Computed values

When Al–Cp bond cleavage in CpAl(N(CH3)2)2* yielding Al(N(CH3)2)2* and surface-bound Cp on the Al/Ru termination of RuAl(110) is calculated with harmonic transition-state theory on r2SCAN+rVV10//rev-vdW-DF2 (remark: the same calculation in rev-vdW-DF2 missed its lab check on barriers; the slab's lower magnetic state isn't used), the log10 of the reverse rate coefficient in s⁻¹ per surface site at 300 °C, for unit coverages of the reacting species is 7.2 and the log10 of the reaction probability per gas-surface collision at 300 °C is 0.0. We ran HSE06 on r2SCAN geometries on a Ga atom (bonded to 4 O; 2.62 Å from the defect) at interstitial H (charge +1; as a hydroxyl; nearest metals Ga at 2.3 Å, Zn at 2.4 Å, Ga at 2.4 Å, Ga at 2.6 Å and Zn at 2.7 Å) in amorphous Ga-Zn oxide (Ga:Zn = 1:2) (remark: such values missed their lab check; a learned potential made the glass) and found that its ⁷¹Ga quadrupolar coupling constant C_Q is 18.9 MHz. When the reaction Cu(hfac)2* + H* → Cu(hfac)* + Hhfac* on Al-terminated θ-CuAl2(001) precovered with 10.9 H per nm² (1.83 nm² cell, Hhfac: hexafluoroacetylacetone (enol), hfac: hexafluoroacetylacetonate) is calculated with r2SCAN+rVV10//rev-vdW-DF2 (remark: the same calculation in rev-vdW-DF2 missed its lab check on clean surfaces' barriers; the surface itself rearranges; the layer rearranges into a higher form than its reference, and a lower one may exist; it may split as it lands; only an estimate, as no saddle converged), the ΔE‡ from the separately adsorbed reactants is 0.61 eV. We ran HSE on substitutional beryllium on the silicon site neighboring fluorine in an interstitial position (Be_Si–F_i) in 4H-silicon carbide (P63mc) (lowest-energy structure taken separately for each charge) (remark: the pair may not be bound; not checked against measurements) and found that its relaxation volume for q = -3, EF at the VBM is 9.1 Å3, its relaxation volume for q = -3, EF at the CBM is 8.1 Å3, its slope of defect formation energy vs. (001) biaxial tensile strain, charge state -3, Fermi level at VBM is -145 meV/%, its strain derivative of the defect formation energy for uniaxial stress along [100] (tensile strain positive), charge state -3, EF at the VBM, minimum over defect orientations is -73 meV/% and its maximum strain derivative of the defect formation energy over orientations, uniaxial tension along [100], charge state -3, Fermi level at the VBM is -50 meV/%. When the band of the bend of OH bonded to Si (the highest in wavenumber of 3 such; one mode per cell) at the reacting site before the step O-H* + O-Hf(OH)3* → (O)2Hf(OH)2* + H2O (earlier: HfCl4 binds at O-H and loses Cl as HCl, then H2O replaces the grafted group's Cl with OH, releasing HCl (three times)) on a-SiO2 (4.1 OH/nm²) (supercell cross-section 1.5 nm²) is calculated with rev-vdW-DF2 (remark: such values missed their lab check in r2SCAN+rVV10; one small patch, and a learned potential made the glass), the vibrational frequency in the harmonic approximation is 1112 cm-1. We ran RPBE//r2SCAN+rVV10 on the reaction SiH4(g) → SiH3* + H* (dissociative adsorption; SiH3 goes to the As atom and H to the In atom) at a threefold atom at the trench's edge and the dimer atom that it bears (bare In and bare As) on clean InAs(001)-β2(2×4) (periodic surface cell, 2.96 nm²) (remark: r2SCAN+rVV10 missed its lab check on barriers) and found that its barrier height referenced to the adsorbed state is 1.07 eV, its apparent barrier referenced to separated reactants is 1.28 eV, its reverse activation barrier Ea(rev) is 1.19 eV and its ΔE‡_overall, largest rise from any state to a subsequent one is 1.28 eV. We ran LAK on r2SCAN geometries on a Zn atom (neighbours O at 2.11, 2.11, 2.16 and 2.37 Å; H at 1.59 Å; nearest metal Zn at 2.75 Å; 1.59 Å from the defect) at interstitial H (charge -1; as H on metal; nearest metals Zn at 1.6 Å, Zn at 2.2 Å, Zn at 2.7 Å, In at 2.8 Å and Zn at 3.0 Å) in amorphous In-Zn oxide (In:Zn = 2:1) (remark: such values missed their lab check; a learned potential made the glass; usually not the lowest form at this charge; includes a lasting rearrangement of the glass) and found that its ⁶⁷Zn quadrupole coupling C_Q (eQV_zz/h) is -21.7 MHz and its asymmetry parameter η of the electric field gradient tensor is 0.74. We ran r2SCAN + one-dimensional multiphonon theory with HSE06 coupling on an arsenic substitutional neighboring a phosphorus substitutional (As_Ge–P_Ge) in diamond-cubic germanium (Fd-3m) (M_tot = 0 μ_B at q = +2, M_tot = 1 μ_B at q = +1) (remark: the pair isn't bound at some charges; from an extrapolated curve; other routes probably dominate; such values missed their lab check badly, and real capture can be far faster) and found that its direct non-radiative multiphonon capture cross-section for electrons at 300 K, defect initially in charge state +2 is 1.6e-14 cm². We ran r2SCAN molecular dynamics on one impact of a neutral 25 eV N atom on reconstructed bare β-Si3N4(0001) (at normal incidence, aim 0.1 Å from the highest Si, passing 0.10 Å from Si 0.6 Å beneath the top and 1.66 Å from N at the top, slab at T = 0 K, depths relative to the highest host atom (positive below, negative above)) (remark: one trajectory, not a mean) and found that its instantaneous depth of the bombarding particle 26.6 fs into the trajectory is -1.08 Å, its instantaneous depth of the bombarding particle 36.4 fs into the trajectory is -1.67 Å and its instantaneous depth of the bombarding particle 45.6 fs into the trajectory is -2.21 Å. We ran B3LYP-D4/C-PCM with 12 explicit outer waters on Ga(C3H4N2)2(OH)(H2O)3²⁺ (aq) (octahedral, singlet, ligand bound by 2 ring N, protonated at ring N ×2; ligand, in any protonation state: pyrazole) and found that its average distance from gallium to the nitrogen donor in the ligand's ring is 2.063 Å, its d_avg(Ga–OH) is 1.931 Å, its average Ga–O distance to the coordinated water molecules is 2.031 Å, its number of solute–H···OH₂ hydrogen bonds to the outer waters is 7 and its number of hydrogen bonds donated to the solute by outer-shell water molecules is 2. When an In atom (bonded to 5 O; 3.52 Å from the defect) at an O vacancy with one H 4.1 Å away (charge +1; as H on metal; the missing O was bonded to 3 Ga; the metals nearest to the vacant site are Ga at 2.2 Å, Ga at 2.6 Å, Ga at 2.9 Å, Ga at 3.1 Å and Ga at 3.1 Å) in amorphous indium-gallium oxide (1:5 In:Ga) is calculated with HSE06 on r2SCAN geometries (remark: such values missed their lab check, which had only other elements; a learned potential made the glass), the ¹¹⁵In C_Q is 94 MHz. We ran ωB97M-V//ωB97X-D3(BJ) on the gas-phase dissociation Sb(OH)(OiPr)2⁻ → Sb(OH)(OiPr) + OiPr⁻ (remark: not checked against measurements) and found that its D(0 K) is 2.01 eV. When N on C's site with added H near the interface of nitrided SiO2 on the polar faces of 4H-SiC (Si-face 4H-SiC(0001)/nitrided SiO2 interface 1, 1.4 Å on the 4H-SiC side) is calculated with r²SCAN (remark: one site in one model; its depth differs with its charge; not checked against measurements), the dissociation energy for release of a free H atom, defect charge q = +1 in both initial and final states is 0.14 eV, the binding energy of H relative to the gas-phase atom (Fermi energy at the valence-band maximum of 4H-SiC, positive if favourable) is 2.80 eV and the BE w.r.t. free H atom (positive = bound, midgap EF in 4H-SiC) is 1.50 eV. We ran ωB97M-V/SMD//B3LYP-D4 on Si-O bond breaking by F⁻ in the water-solvated Si(CH3)(OH)2-OSiH3 cluster model of a low-dielectric-constant organosilicate (microsolvated by 2 extra waters, 1 mol/L etchant, associative route) (remark: this method missed its lab check) and found that its contribution of the gas-phase electronic energy to Δ‡G at T = 25 °C is -108.1 kJ/mol, its contribution of implicit solvation to the free energy of activation at 25 °C is 90.1 kJ/mol, its zero-point energy contribution to the Gibbs free energy of activation at 25 °C is 12.1 kJ/mol, its thermal enthalpy component of the free energy barrier at 25 °C is -2.6 kJ/mol and its entropic contribution (−TΔS‡) to the Gibbs free energy of activation at 25 °C is 56.1 kJ/mol. When the Ta(CH3)3Cl2···HI precursor complex on the gas-phase protolysis pathway to Ta(CH3)2Cl2I + CH4 (spin singlet) is calculated with ωB97X-D3(BJ), the separation of the hydrogen and carbon atoms between which the reaction forms a bond is 3.53 Å and the Mayer bond order (MBO) of the H–C bond created during the reaction is 0.00. We ran rev-vdW-DF2 on the band of the bend of OH bonded to Ga and In (mixed with the C-C stretch of CH3 bonded to C; the higher in wavenumber of 2 such; 2 modes per cell) at the reacting site after the step O-H* + Si(OEt)4 → O-Si(OEt)3* + EtOH on a-InGaZnO4 (6.9 OH/nm²) (supercell cross-section 1.2 nm²) (remark: not checked against measurements; one small patch, and a learned potential made the glass; the product may have lower forms) and found that its infrared intensity I⊥ (per cell, field perpendicular to the surface plane) is 4.3 km/mol. When Mo(C5H4ᵗBu)2H2 in the solid state (crystalline molecular solid, P-1 symmetry, primitive-cell Z = 2) is calculated with rev-vdW-DF2 (remark: this method missed its lab check on differences between like compounds; this functional's sublimation energies depend on the pseudopotentials), the sublimation enthalpy ΔH_sub at 298 K is 116.1 kJ/mol. We ran one-shot HSE06 on r2SCAN+rVV10 orbitals and geometries on the 6-cation-layer free-standing (100) slab of α-PbO2-structured GeO2 (Pbcn) (indexed with a = 4.3 Å, b = 5.3 Å, c = 4.8 Å, coverage of 3 H2O per 25 Å² on each surface) (remark: not checked against measurements) and found that its energy relative to bulk rutile (P42/mnm) and isolated H2O at 0 K is -14.9 meV per cation and its bulk energy difference ΔE (parent crystal minus P42/mnm rutile) is 115 meV per cation. When N on O's site in bixbyite In2O3 (Ia-3) (net spin 0 μB at charge +1 and 1 μB at charge 0) is calculated with HSE (remark: one charge is never the lowest (negative U); a lower electronic state was found; one vibration describes it poorly; such values missed their lab check), the S (q = +1, from the q = 0 geometry) is 32, the effective phonon energy ħΩ in charge state +1, along the +1/0 configuration coordinate is 59 meV and the effective phonon energy ħΩ in charge state 0, along the +1/0 configuration coordinate is 36 meV. We ran r²SCAN on a Ga atom (bonded to 4 O; 2.64 Å from the defect) at an O vacancy (charge +2; the missing O was bonded to 3 Ga and 1 Zn; nearest metals Zn at 2.3 Å, Ga at 2.4 Å, Ga at 2.5 Å, Ga at 2.6 Å and Ga at 3.2 Å) in amorphous gallium-zinc oxide (5:1 Ga:Zn) (remark: not checked against measurements; a learned potential made the glass; includes a lasting rearrangement of the glass; without the cell's charged background, about 0.2 eV higher per unit of positive charge; with the core hole its sign may differ) and found that its initial-state Ga 1s core-level binding energy shift relative to the Ga average in the defect-free film is 0.31 eV and its initial-state Ga 1s core-level binding energy shift relative to the same atom in the defect-free structure is 0.13 eV. When Li on Al's site next to Ti on Al's site in wurtzite AlN (P63mc) (charge -2, spin 1/2, about Cs symmetry, nucleus: Al with 4 N at 1.83 to 1.90 Å, 2.95 Å from the atom with the most spin, mean of 2 alike) is calculated with r2SCAN on HSE06 geometries, the ²⁷Al CQ is -5.91 MHz and the local spin population from Voronoi analysis is 0.006 electrons. We ran r2SCAN with HSE06 band edges on B on Zn's site in cubic ZnS (in the growth that favours it most, with chemical potentials relative to the elements of -0.24 eV for B and -1.25 eV for Zn) (remark: not checked against measurements) and found that its formation energy (charge +1, Fermi level at VBM) is -0.35 eV, its formation energy (charge -1, Fermi level at VBM) is 5.83 eV, its formation energy (charge -2, Fermi level at VBM) is 10.14 eV and its midgap formation energy is 1.33 eV. We ran r²SCAN on substitutional indium on the rhodium site (In_Rh) in orthorhombic RhSi (rhodium silicide) (Pnma) (remark: not checked against measurements) and found that its heat of solution of indium (references: bulk In and bulk Rh) is 2.99 eV. We ran r²SCAN on F-43m AlP containing 3.8×10²⁰ cm⁻³ of Ge_P defects (1.56% of P sites) (non-SOC calculation, ordered array of charge-neutral dopants, undoped r2SCAN cell parameters, dopant point group 3m) (remark: not checked against measurements; another form is close in energy, and other methods may prefer it; the valence band edge is ill-defined) and found that its calculated mean energy of the lowest minority-spin Ge p level in the gap (above the valence band edge) is 0.10 eV, its calculated bottom of the lowest minority-spin Ge p level in the gap (above the valence band edge) is 0.00 eV, its calculated top of the lowest minority-spin Ge p level in the gap (above the valence band edge) is 0.28 eV, its filling of the lowest minority-spin Ge p level in the gap is 100 % and its share on Ge of the lowest minority-spin Ge p level in the gap is 28 %. We ran HSE06 on r2SCAN+rVV10 geometries on Al,Ta-codoped polar orthorhombic ZrO2 (Pca2₁) with 6.25% Al and 6.25% Ta on the cation sites ((001)-oriented film at -2% epitaxial strain, biaxial, one Zr28Al2Ta2O64 special quasirandom structure, uniform switching through the t-phase) (remark: not checked against measurements) and found that its barrier height for polarization switching is 36.5 meV per formula unit. When the band of the C-H stretch of CH3 bonded to three Mo (the highest in wavenumber of 3 such; one mode per cell) at the reacting site after the step InMe3 → InMe2* + Me* on pristine Mo(110) (supercell cross-section 1.1 nm²) is calculated with GGA-PBEsol (remark: such values missed their lab check in r2SCAN+rVV10; the product may have lower forms), the vibrational frequency in the harmonic approximation is 2770 cm-1. When aqueous-phase Si–N bond breaking by H3PO4 in silicon nitride modeled by the Si(NHSiH3)2(NH2)-NH2 cluster (microsolvated by 3 extra waters, 1 mol/L etchant, associative route) is calculated with LC-ωPBE-D3(BJ)/SMD//B3LYP-D4 (remark: this method missed its lab check; the change with temperature is unreliable; rough, as its top isn't a saddle; ωB97M-V's Si-N barriers are far below those from measured etch rates), the base-10 logarithm of the per-bond Eyring rate in s⁻¹ at 80 °C and an etchant concentration of 1 mol L⁻¹ is 9.6. We ran r2SCAN+rVV10 on r2SCAN geometries on an Rh atom inserted into amorphous Ta3N5 (average of the lowest-energy sites of the cells) (remark: not checked against measurements; a learned potential made the glass) and found that its transition level ε(3+/1+) measured from the VBM is 0.94 eV. When Hf0.5Zr0.5O2 with the monoclinic P21/c structure and dual cation substitution by Al (9.38%) and V (9.38%) (fully relaxed, single Hf13Zr13Al3V3O64 SQS) is calculated with r2SCAN+rVV10 (remark: not checked against measurements), the mean optical dielectric constant is 4.88. We ran r²SCAN on an O atom (bonded to 4 In; 3.68 Å from the defect) at interstitial H (charge +1; as a hydroxyl; nearest metals In at 2.5 Å, Ga at 2.5 Å, Zn at 2.9 Å, In at 2.9 Å and In at 3.1 Å) in non-crystalline In–Ga–Zn oxide with [In]:[Ga]:[Zn] = 5:1:3 (remark: such values missed their lab check; a learned potential made the glass; includes a lasting rearrangement of the glass) and found that its ¹⁷O QCC (C_Q) is 3.52 MHz and its asymmetry parameter η of the electric field gradient tensor is 0.39. We ran r2SCAN+rVV10 on fluorinated anatase TiO2(001) with 4.7 terminal F per nm², after replacement of 4.7 O per nm² by 2 F each (1.28 nm^2 surface supercell) (remark: a rebuilt layer, which a real surface needn't reach) and found that its surface-modification-induced change in vacuum level relative to the electrostatic potential at the slab center is 0.59 eV. We ran HSE on substitutional sulfur on the oxygen site neighboring an oxygen monovacancy (S_O–V_O) in monoclinic hafnium oxide (P21/c) (charge +1, spin 1/2, on the O site with 3 Hf at a mean 2.08 Å and the O site with 3 Hf at a mean 2.08 Å, about C1 symmetry, nucleus: Hf with 7 O at 2.04 to 2.24 Å, 3.47 Å from the atom with the most spin) and found that its local spin population from Voronoi analysis is 0.004 electrons and its atomic d spin population ρd (PAW sphere) is 0.003 electrons.